formula & space group & functional & remark & ω$_{max}$(Γ) [cm⁻¹] \\
\hline
hexagonal Ta$_{2}$NbN$_{3}$ & P6$_{3}$/mmc & PET-OMat-S (machine-learned potential) & without LO-TO splitting & 541 \\